Calculated properties

SnGeO4 (space group Cmmm) was studied in AM05, where its computed largest eigenvalue gap in the neighborhood of the Fermi level equals 0.344 eV and its computed energy gap between occupied and unoccupied states equals 0.344 eV.